Calculated properties

PET-MAD-S 1.6 (machine-learned potential) run on Mn2FeCo intermetallic in Amm2, +0.5% equibiaxial strain in (001) finished: strain energy = 0.792 meV atom⁻¹, direction-averaged in-plane stress σip (positive for tension) = 2.404 GPa